Computed values

As dangling bond (backed by two Ga and one In) with added OH near the interface of Al2O3 on In0.5Ga0.5As(110), 1.0 Å into the In0.5Ga0.5As from interface 2, the lower (110) face of In0.5Ga0.5As against Al2O3
functional: r2SCAN
remark: one site in one model; one charge is only metastable; a lower structure may be missing; the passivant also bonds to other atoms; the same calculation in HSE06 missed its lab check
(0/-1) charge transition level above the VBM of In0.5Ga0.5As: 1.04 eV
(0/-2) charge transition level above the VBM of In0.5Ga0.5As: 1.00 eV
(-1/-2) charge transition level above the VBM of In0.5Ga0.5As: 0.96 eV

an In vacancy near the interface of pseudomorphic In0.5Ga0.5As on InP(001), 0.8 Å into the InP from interface 1, at a site bonded to 2 As + 2 P
functional: HISS
remark: one site in one model; a metastable level in HSE06; a broken-symmetry spin state; the same calculation in HSE06 missed its lab check
(-1/-2) charge transition level above the VBM of In0.5Ga0.5As: 0.47 eV